First-principles data

HSE06 run on MgGa2 (0001) surface in P6_3/mmc, #194, 3.4 Å thin film finished: WF = 4.15 eV
TM run on SrGa2Al in Pnma, #62 finished: density of states within about 0.4 eV of the Fermi energy = 0.332 states/eV per atom
r2SCAN run on Mg6Bi2N in Fm-3m, #225 finished: a-axis length = 9.012 Å, mass density = 5.244 g/cm³, mean nearest-neighbor separation = 2.406 Å, avg. distance from Bi to its 12 NNs = 3.187 Å
PET-MAD-S 1.6 (machine-learned potential) run on In4N2PAs in P3m1, Si substituting for P, 1 in 4 finished: substitution energy = 1.74 eV
HSE06 run on K3F2Br (100) surface in Immm, #71, 4.3 Å thin film finished: ionization potential (IP) = 6.13 eV
LDA run on ZrRuSb in F-43m, (110) surface, 19.9 Å film finished: density of states within about 0.2 eV of the Fermi energy = 1.210 states/eV per atom
r2SCAN+D4 run on Ba2SiO4 (010) surface in P2_1/m, #11, 5.7 Å thin film finished: ionization potential (IP) = 4.34 eV
PBEsol run on Ga7P2As3Sb2 in R3m, #160 finished: compression modulus = 65 GPa
HSE06 run on Hf5Ti2C3N4 in R3m, #160 (remark: doubtful: it includes the strain energy of another functional's geometry) finished: E_f = -1.46 eV/atom
PBEsol run on AuCu5 (10-10) surface in P-62m, #189, 11.7 Å thin film finished: calculated E_g = 0.00 eV
r2SCAN run on Y2ZnAl (110) surface in P4/mmm, #123, 5.0 Å thin film (remark: doubtful) finished: density of states within about 0.2 eV of the Fermi energy = 1.075 states/eV per atom
PBEsol run on TiNbC2 (110) surface in P4/mmm, #123, 8.8 Å thin film finished: surface energy γ = 1.68 J m-2
HSE06 run on RbKLi2Se2 in P4mm, #99, Bi-for-Se substitution (site 2 of 2), 1 out of 8 (remark: doubtful: the run may have ended in a false, metastable or unconverged electronic or spin state) finished: calculated widest DOS gap near the Fermi level E_F = 1.665 eV, calculated energy gap between occupied and unoccupied states = 0.000 eV
r2SCAN run on Sr4IrPd (001) surface in C2/c, #15, 6.4 Å thin film finished: mean nearest-neighbor separation = 2.832 Å, extent of the slab's atomic coordinates along the surface normal = 6.258 Å, shortest interatomic contact = 2.497 Å
r2SCAN+SOC run on Zr4Au4AlGa3 in P-43m, #215 finished: E_f = -0.70 eV/atom
r2SCAN run on Y3Sc2In3N8 in Cm, #8, Mg-for-Sc substitution (site 2 of 2), 1 out of 4 finished: substitution energy = 3.84 eV
r2SCAN run on BaPdP (100) surface in I4_1md, #109, 10.9 Å thin film finished: surface energy γ = 0.88 J m-2
SevenNet-l3i5 (machine-learned potential) run on ZrNbMn2 in Fm-3m, #225 finished: Hill shear modulus = 25.00 GPa, aggregate Young's modulus Y (VRH) = 70.93 GPa, second-order elastic constant C11 = 190.9 GPa, second-order elastic constant C12 = 122.4 GPa, second-order elastic constant C44 = 20.21 GPa, Poisson's ratio from the Hill-averaged bulk and shear moduli = 0.419
r2SCAN+rVV10 run on CuNi5Te8 in I-4m2, neutral Ni vacancy (4-fold site), 28-atom cell, from the pure elements finished: defect formation energy = 0.30 eV
WC run on LuHOSe in P21/m, (010) surface, 7.8 Å film (remark: doubtful: it includes the strain energy of another functional's geometry) finished: surface energy γ = 0.68 J m-2
r2SCAN+rVV10 run on SrCu2O4 in I4_1/a, #88, Ni-for-Cu substitution, 1 out of 8 finished: total spin magnetic moment of the cell = 1 μ_B, maximum atom-resolved spin moment = 0.755 μ_B
r2SCAN run on Mg2Cd2S3Se in R3m, #160, neutral missing S atom (site 1 of 3), supercell size: 32 atoms finished: average outward relaxation of the first-neighbor shell around the defect = -0.191 Å, largest displacement of a host atom = 0.864 Å
PBEsol run on VWGeSi3 in Amm2, Mo substituting for W, 1 in 6 finished: substitution energy = -0.44 eV
PBEsol run on Zn4SeTe3 in P-43m, #215, As-for-Se substitution, 1 out of 4 (remark: doubtful) finished: substitution energy = 1.50 eV